| Crystal | Symmetry | Functional | Calculated VBM–CBM gap [eV] |
|---|---|---|---|
| tetragonal ScTiNi₄Al₂ | P4/mmm, no. 123 | DFT-HSE06 | 0.00 |
| monoclinic ordered Mg₀.₅Cd₀.₂₅Zn₀.₂₅Se₀.₇₅S₀.₂₅ | Cm, no. 8 | HISS | 3.19 |